With DFT (r2SCAN), we obtain for Ti₃ON (No. 161) a density of 5.19 g/cm³, an energy above competing phases of 51 meV/atom, a cohesive energy of 6.28 eV/atom and a states at Fermi level of 0.58 per eV per atom.
With DFT (PBEsol), we obtain for a neutral In vacancy in DyPt2In (P63/mmc) (remark: 4f moments left out) a change of the net moment by a vacancy of 0.00 μB.